Simulation summary

According to PET-OMat-S (machine-learned potential), NiCu$_3$Mg$_2$ (P$\bar{3}$m1, trigonal) has a bulk modulus of 86 GPa.